Relaxed structures from a DFT study of the reaction Si-N + HCl → Si-Cl + H-N of one molecule with one Si-N bond in amorphous Si2N2O

They can include metastable forms, forms that only their symmetry keeps from distorting, and reference structures, such as a clean host or a free molecule. Many lattices were held, and may come from another functional. Learned potentials proposed many of the starting structures, and made any amorphous part.

A cell of the film with the gas or its products, at a minimum along the reaction's path (1 Cl, 1 H, 44 N, 22 O and 44 Si atoms), relaxed in r2SCAN+rVV10:
112
Lattice="11.0211 -0.1372 0.0608 -0.1372 10.9211 0.0347 0.0607 0.0347 10.7902" pbc="T T T"
N 10.331 7.371 0.233
Si 1.757 1.839 0.269
Si 2.361 8.042 0.416
N 6.653 2.022 0.489
Si 9.184 6.203 0.741
O 5.974 6.96 0.755
N 3.043 0.814 0.86
Si 5.674 3.472 0.892
N 9.752 4.527 0.927
N 3.283 6.659 0.97
Si 6.277 0.429 1.159
O 1.177 3.025 1.22
O 9.951 9.849 1.206
Si 10.69 8.44 1.479
N 1.389 8.741 1.591
Si 0.161 4.186 1.71
O 1.117 5.477 1.804
N 4.542 2.782 2.041
O 7.324 10.612 2.048
Cl 9.521 1.516 2.149
N 6.117 4.707 2.139
N 8.272 6.814 2.149
O 5.104 0.154 2.238
Si 6.588 6.381 2.153
Si 3.895 1.236 2.309
Si 2.561 5.957 2.382
O 1.137 0.976 2.756
Si 4.871 4.04 3.14
N 10.534 7.878 3.072
O 3.526 4.934 3.174
Si 1.218 8.383 3.264
N 10.814 3.549 3.389
Si 0.053 1.994 3.478
O 5.908 7.089 3.485
N 2.067 6.966 3.711
Si 9.202 7.054 3.709
H 9.764 10.476 3.692
Si 7.427 10.727 3.696
N 3.511 0.902 3.985
O 7.936 3.161 3.95
O 9.146 5.504 4.139
Si 1.867 0.486 4.173
Si 9.344 3.926 4.18
N 1.448 9.701 4.311
N 6.437 0.941 4.369
N 9.044 10.71 4.372
O 5.393 3.519 4.583
N 7.129 9.248 4.577
Si 5.849 8.172 4.713
Si 4.897 0.194 4.867
Si 6.728 2.586 4.875
N 4.543 9.343 4.914
N 0.759 1.567 5.026
Si 1.826 6.427 5.346
N 9.124 7.792 5.354
Si 8.586 9.416 5.46
O 9.703 3.512 5.691
O 2.631 5.077 5.741
N 0.185 6.261 5.921
Si 1.559 9.308 5.962
N 5.391 7.305 6.21
N 2.409 7.822 6.182
Si 4.038 8.344 6.246
O 2.314 10.646 6.505
N 4.938 0.633 6.558
N 6.988 2.71 6.578
Si 10.372 4.687 6.623
Si 10.349 7.515 6.551
Si 0.821 2.148 6.66
N 0.08 9.216 6.694
Si 2.341 4.123 7.05
O 8.732 9.991 6.998
N 2.519 2.378 7.11
N 0.643 3.866 7.092
N 8.834 5.093 7.389
Si 5.917 1.692 7.493
Si 3.626 10.725 7.511
Si 7.499 4 7.649
N 10.811 1.039 7.725
Si 10.208 10.236 7.718
Si 5.867 6.725 7.797
N 4.012 9.119 7.757
N 6.11 5.033 7.866
O 7.334 7.375 8.131
O 3.315 4.75 8.199
N 10.093 7.186 8.227
N 4.875 2.668 8.462
Si 8.613 6.428 8.497
O 6.832 0.903 8.577
Si 3.271 2.108 8.625
Si 4.827 4.328 8.765
N 3.435 0.453 8.978
N 4.643 6.947 9.118
Si 3.44 8.22 9.061
N 7.934 3.283 9.203
Si 10.51 1.743 9.305
N 10.411 9.593 9.317
Si -0.006 8.082 9.409
O 10.481 3.35 9.505
N 1.724 7.82 9.557
Si 7.596 1.714 9.768
O 2.484 2.781 9.863
N 9.104 0.926 9.995
N 8.508 5.754 10.048
Si 9.168 4.147 10.123
N 0.516 1.068 10.376
N 5.056 4.588 10.469
N 3.587 9.098 10.541
Si 3.843 10.752 10.54
Si 10.133 10.697 10.613
O 5.501 10.739 10.674
Si 4.773 6.296 10.772

A cell of the film after the reaction (1 Cl, 1 H, 44 N, 22 O and 44 Si atoms), relaxed in r2SCAN+rVV10:
112
Lattice="11.0211 -0.1372 0.0608 -0.1372 10.9211 0.0347 0.0607 0.0347 10.7902" pbc="T T T"
N 10.325 7.362 0.243
Si 1.763 1.835 0.264
Si 2.363 8.047 0.421
N 6.65 2.021 0.495
Si 9.173 6.201 0.744
O 5.984 6.951 0.74
N 3.059 0.818 0.849
Si 5.666 3.466 0.892
N 9.744 4.522 0.925
N 3.298 6.672 0.974
Si 6.284 0.432 1.182
O 1.166 3.028 1.206
O 9.932 9.839 1.206
Si 10.674 8.437 1.492
N 1.378 8.739 1.592
Si 0.168 4.213 1.684
O 1.134 5.494 1.759
N 4.539 2.776 2.05
N 6.113 4.701 2.133
Si 6.582 6.374 2.145
O 7.341 10.658 2.088
O 5.099 0.145 2.246
Cl 9.579 1.454 2.244
N 8.263 6.809 2.153
Si 3.89 1.229 2.318
Si 2.567 5.964 2.374
O 1.246 1.035 2.744
Si 4.868 4.042 3.14
N 10.529 7.859 3.08
O 3.519 4.929 3.167
Si 1.206 8.378 3.264
Si 0.153 2.056 3.428
N 10.84 3.595 3.374
O 5.873 7.066 3.469
N 2.061 6.96 3.706
Si 9.187 7.059 3.724
Si 7.428 10.746 3.742
O 7.945 3.143 3.949
N 3.519 0.898 4.003
O 9.122 5.502 4.147
Si 1.879 0.475 4.179
Si 9.348 3.928 4.165
N 1.453 9.697 4.309
N 6.411 0.952 4.375
N 7.149 9.205 4.523
N 8.961 10.726 4.522
O 5.398 3.539 4.586
Si 5.849 8.159 4.688
Si 4.896 0.192 4.875
H 9.63 0.582 4.854
Si 6.721 2.591 4.876
N 4.558 9.34 4.916
N 0.736 1.561 5.011
Si 1.825 6.42 5.341
N 9.109 7.782 5.38
Si 8.54 9.397 5.518
O 9.715 3.503 5.673
O 2.626 5.066 5.734
N 0.185 6.256 5.92
Si 1.562 9.3 5.96
N 5.4 7.3 6.2
N 2.414 7.815 6.174
Si 4.046 8.337 6.241
O 2.315 10.643 6.501
N 4.94 0.623 6.567
N 6.991 2.703 6.579
Si 10.371 4.68 6.616
Si 10.349 7.509 6.558
Si 0.817 2.14 6.66
N 0.087 9.209 6.697
Si 2.338 4.116 7.044
N 2.516 2.369 7.102
N 0.639 3.856 7.089
O 8.725 9.926 7.074
N 8.836 5.081 7.389
Si 5.918 1.685 7.495
Si 3.627 10.715 7.512
N 10.804 1.024 7.723
Si 7.498 3.993 7.651
Si 10.216 10.209 7.741
Si 5.87 6.719 7.79
N 4.008 9.109 7.755
N 6.11 5.027 7.865
O 7.337 7.366 8.128
O 3.312 4.744 8.192
N 10.099 7.177 8.234
N 4.873 2.665 8.457
Si 8.616 6.421 8.495
O 6.832 0.898 8.582
Si 3.271 2.101 8.619
Si 4.823 4.325 8.762
N 3.443 0.448 8.978
N 4.643 6.94 9.111
Si 3.438 8.212 9.061
N 7.932 3.274 9.205
Si 10.506 1.734 9.309
N 10.434 9.581 9.335
Si -0.001 8.066 9.423
O 10.478 3.343 9.504
N 1.728 7.806 9.564
Si 7.594 1.707 9.777
O 2.478 2.776 9.851
N 9.104 0.919 10.009
N 8.504 5.748 10.046
Si 9.164 4.142 10.119
N 0.515 1.064 10.381
N 5.047 4.582 10.468
N 3.587 9.1 10.536
Si 3.861 10.751 10.54
Si 10.136 10.688 10.622
O 5.519 10.729 10.691
Si 4.776 6.293 10.767

A cell of the film after the reaction (1 Cl, 1 H, 44 N, 22 O and 44 Si atoms), relaxed in r2SCAN+rVV10:
112
Lattice="10.8818 0.0427 0.0285 0.0427 10.5321 -0.1121 0.0285 -0.1121 10.9284" pbc="T T T"
Si 2.871 0.145 0.103
Si 9.479 8.742 0.112
Si 0.721 2.44 0.288
N 9.242 5.268 0.293
Si 7.008 0.101 0.569
Si 8.89 3.551 0.554
Si 2.293 5.008 0.646
Si 5.194 6.08 0.75
N 6.848 6.464 1.296
N 4.675 7.652 1.346
Cl 10.099 10.499 1.336
N 3.901 5.056 1.365
O 7.173 1.408 1.488
O 6.663 9.453 1.46
N 3.52 10.499 1.543
Si 8.543 6.257 1.573
N 9.356 7.834 1.597
N 1.844 7.975 1.591
Si 3.426 8.722 1.834
N 0.905 2.542 1.9
O 1.287 5.397 1.866
Si 6.255 7.954 1.927
N 8.981 2.985 2.248
Si 1.413 6.76 2.738
Si 7.718 1.995 2.901
Si 10.583 2.826 2.996
Si 3.778 5.251 3.119
O 8.72 5.664 3.123
Si 10.085 8.4 3.15
Si 3.42 0.257 3.378
O 0.431 9.389 3.434
N 3.69 9.119 3.502
N 6.625 7.98 3.574
N 5.345 5.426 3.741
N 2.828 6.596 3.665
N 10.882 6.976 3.713
N 7.263 0.529 3.903
O 2 0.779 3.904
N 2.922 3.997 3.853
O 10.381 1.506 4.028
N 6.743 2.908 4.027
N 10.851 4.172 4.121
Si 9.936 5.625 4.244
O 8.968 8.943 4.185
Si 7.423 9.392 4.175
Si 0.535 0.261 4.328
N 4.399 1.354 4.308
Si 3.416 7.878 4.602
Si 6.081 1.469 4.719
Si 6.045 6.745 4.663
Si 6.072 4.284 4.8
Si 3.553 2.792 4.882
Si 1.487 4.214 4.888
N 4.79 7.43 5.546
N 6.902 5.569 5.619
O 6.72 9.357 5.619
N 2.059 2.836 5.737
N 4.88 3.487 5.85
N 0.54 10.378 5.893
O 1.27 5.468 5.983
N 9.538 5.839 6.014
N 2.649 8.418 6.013
O 9.248 1.327 6.48
O 7.984 3.53 6.526
N 6.356 1.336 6.586
Si 8.118 5.165 6.747
Si 1.303 9.072 6.717
Si 0.081 6.151 6.904
Si 4.112 8.182 6.892
Si 6.357 10.098 6.971
Si 7.969 2.06 7.112
O 0.335 7.78 7.108
Si 10.654 0.912 7.176
Si 5.078 2.571 7.28
Si 2.129 2.734 7.395
N 4.738 9.736 7.384
N 3.574 1.772 7.597
O 0.688 2.07 7.798
O 6.649 7.247 7.982
N 7.626 9.652 7.987
O 2.265 4.201 8.09
N 1.984 9.886 8.13
Si 3.498 0.181 8.282
O 4.01 7.279 8.253
N 8.044 5.128 8.529
N 10.251 0.022 8.604
N 10.798 5.572 8.609
N 5.845 3.178 8.672
N 8.061 1.686 8.757
Si 8.618 0.101 9.015
Si 5.403 7.098 9.053
Si 7.465 8.311 9.067
Si 1.386 4.891 9.29
H 0.068 8.016 9.267
Si 0.801 10.187 9.369
Si 6.682 4.528 9.458
Si 9.281 5.818 9.556
O 3.857 0.503 9.828
Si 6.754 2.152 9.752
N 8.83 7.484 9.781
O 6.016 8.356 9.938
N 5.485 5.668 9.975
N 0.318 8.553 10.118
O 6.173 0.764 10.338
N 2.082 6.15 10.302
N 8.322 9.819 10.398
O 2.879 8.913 10.523
N 1.378 0.756 10.61
N 1.587 3.722 10.553
O 10.054 2.567 10.671
N 7.306 3.448 10.724
Si 1.774 7.736 10.83

A cell of the film after the reaction (1 Cl, 1 H, 44 N, 22 O and 44 Si atoms), relaxed in r2SCAN+rVV10:
112
Lattice="11.2643 -0.0167 0.0338 -0.0167 10.9049 0.0564 0.0338 0.0564 10.6655" pbc="T T T"
Si 6.06 7.396 0.179
N 0.901 2.786 0.306
N 2.359 8.05 0.347
Si 0.919 8.987 0.368
Si 8.8 5.944 0.507
Si 0.397 1.131 0.612
O 1.615 5.403 0.621
N 7.103 6.23 0.899
N 3.431 3.352 1.017
N 6.431 10.606 0.984
Si 4.938 9.751 1.1
N 1.258 10.551 1.115
Si 1.804 3.9 1.223
Si 6.556 4.681 1.282
Si 1.831 6.823 1.4
O 5.297 8.178 1.403
O 5.574 2.228 1.595
N 0.317 7.745 1.649
O 8.146 1.466 1.764
O 10.637 1.095 1.911
Si 6.606 1.007 1.991
N 9.635 5.703 1.985
O 7.663 3.91 2.144
O 5.139 4.848 2.189
N 4.014 10.563 2.229
Si 4.456 3.147 2.317
Si 2.33 10.441 2.502
Si 9.273 0.701 2.627
O 1.395 4.04 2.821
N 2.883 6.508 2.763
Si 10.468 7.001 2.814
O 8.78 10.063 2.783
Si 8.842 4.573 3.043
Si 4.433 6.003 3.344
O 2.145 9.055 3.387
O 2.44 0.762 3.501
O 9.164 7.724 3.499
N 6.118 0.765 3.55
N 10.103 3.642 3.612
Si 4.188 0.712 3.663
N 4.195 2.54 3.823
Si 0.299 4.521 3.973
Si 2.982 7.8 3.963
Si 8.452 9.063 4.048
N 4.719 7.532 4.054
H 8.217 1.715 4.243
O 7.909 5.153 4.248
N 0.079 6.279 4.181
N 9.142 1.26 4.283
N 4.962 5.008 4.607
N 6.823 9.18 4.697
Si 10.284 2.567 4.979
Si 6.254 10.81 5.034
Si 4.731 3.414 5.171
Si 6.597 5.091 5.2
N 4.501 10.834 5.236
Cl 0.313 0.925 5.274
Si 5.777 7.981 5.358
N 9.305 9.591 5.38
N 0.333 3.709 5.487
N 2.375 7.331 5.493
Si 0.724 6.928 5.74
N 6.37 3.434 5.811
Si 9.092 0.284 5.962
N 6.743 6.645 5.981
N 7.326 0.677 6.174
N 9.136 2.625 6.283
O 3.662 3.21 6.356
Si 7.415 2.35 6.64
N 4.626 8.516 6.584
Si 3.812 10.111 6.609
N 0.117 8.249 6.712
Si 9.816 8.927 6.847
O 0.847 5.772 6.897
Si 3.398 7.303 6.902
O 2.18 10.021 6.879
Si 0.615 4.182 7.088
O 8.88 5.267 7.072
N 3.906 5.753 7.356
Si 7.776 6.474 7.361
N 9.895 10.572 7.488
Si 9.202 3.726 7.602
O 4.328 0.201 7.721
Si 3.327 4.081 7.688
N 8.685 7.928 7.784
Si 1.296 8.958 7.841
N 1.795 3.477 8.145
N 7.751 3.038 8.256
N 10.695 3.708 8.322
N 2.615 7.962 8.313
N 6.734 5.687 8.533
Si 4.99 5.689 8.713
O 6.568 0.178 9.038
N 4.369 4.081 8.993
Si 10.409 10.652 9.104
Si 4.927 0.187 9.189
Si 0.54 2.812 9.253
N 0.41 9.413 9.329
Si 7.292 4.249 9.357
Si 8.674 8.344 9.475
N 11.14 1.175 9.647
Si 3.537 8.193 9.759
O 4.488 1.565 9.918
N 4.734 6.927 9.877
N 7.084 8.53 10.023
N 9.054 10.002 9.981
N 4.324 9.734 10.124
O 8.686 4.689 10.175
Si 7.339 10.228 10.242
Si 4.617 3.114 10.339
O 9.476 7.215 10.331
N 6.182 3.867 10.58
